Computed values

OH-terminated amorphous Al₂O₃ (7.2 OH nm⁻²), C atom (bonded to 3 H and O; C-O 1.47 Å; one of 2 alike) of intact adsorbed SiPh(OMe)3, θ = 0.45 nm⁻² / r2SCAN ΔSCF on r2SCAN+rVV10 geometries (remark: its lab check passed, but had no case like this; one small patch, and a learned potential made the glass; the surface is metastable, as it has a lower form) / C 1s core-level binding energy (CLBE, from the surface's pre-adsorption vacuum level, aligned to one measured peak): 292.10 eV
bare monoclinic HfO2(001), C atom (in C4H10AlO; bonded to H, O and 2 C) of reacted AlMe2(OiPr) (split into C4H10AlO (on Hf and O) and CH3 (on Hf)), coverage 0.95 per nm² / HSE06 ΔSCF on r2SCAN+rVV10 geometries (remark: its lab check passed, but had no case like this; the surface is metastable, as it has a lower form; other products may be lower) / C 1s core-level binding energy (CLBE, from the surface's pre-adsorption vacuum level, aligned to one measured peak): 292.04 eV
bare Pt(111) surface, C atom (in C11H10Co2O5; bonded to H, C and Co, and to Pt of the surface) of the adsorbed product of the step CCTBA → CO* + C11H10Co2O5* (CCTBA dissociates at its Co-C bond), θ = 0.94 nm⁻² / RPBE ΔSCF on r2SCAN+rVV10 geometries (remark: its lab check passed, but had no case like this; the program warned about the relaxation's electronic state; the product may have lower forms) / BE(C 1s) relative to the Fermi edge with single-line experimental calibration: 283.54 eV
bare β-Si₃N₄ (0001) surface, C atom (bonded to 3 H and Si; C-Si 1.86 Å) of intact adsorbed SiMe3(NHSiMe3), θ = 0.67 nm⁻² / PBEsol ΔSCF on r2SCAN+rVV10 geometries (remark: its lab check passed, but had no case like this; the surface is metastable, as it has a lower form; at best metastable, as a reacted form is lower) / C 1s core-level binding energy (CLBE, from the surface's pre-adsorption vacuum level, aligned to one measured peak): 289.57 eV
α-cristobalite SiO2(101) with 4.9 single silanols per nm², C atom (in C6H17N3Zr; bonded to 2 H and N) of the adsorbed product of the step O-Zr(NMe2)3* + H → O-Zr(NMe2)2(NMeCH2)* + H2 (earlier: Zr(NMe2)4 binds at O-H and loses NMe2 as HNMe2), coverage 0.61 per nm² / HSE06 ΔSCF on r2SCAN+rVV10 geometries (remark: its lab check passed, but had no case like this; the product may have lower forms; about the mean of a spin-split line) / C 1s core-level binding energy (CLBE, from the surface's pre-adsorption vacuum level, aligned to one measured peak): 289.55 eV
hydroxylated monoclinic ZrO2(-111), with 4.5 bridging OH per nm², C atom (bonded to 2 H, C and Si) of intact adsorbed Si(nPr)(OMe)3, coverage 0.75 per nm² / HSE06 ΔSCF on r2SCAN+rVV10 geometries (remark: its lab check passed, but had no case like this; a bond of the surface opens) / C 1s core-level binding energy (CLBE, from the surface's pre-adsorption vacuum level, aligned to one measured peak): 289.26 eV
ZnO(101̄0) (wurtzite), hydroxylated, with 3.0 terminal OH/nm², 3.0 bridging OH/nm² and 3.0 H₂O/nm², C atom (in C3H9Si; bonded to 3 H and Si; one of 3 alike) of the adsorbed product of the step O-H* + SiMe3(NMe2) → O-SiMe3* + HNMe2, θ = 0.75 nm⁻² / HSE06 ΔSCF on r2SCAN+rVV10 geometries (remark: its lab check passed, but had no case like this; the product may have lower forms) / C 1s core-level binding energy (CLBE, from the surface's pre-adsorption vacuum level, aligned to one measured peak): 288.72 eV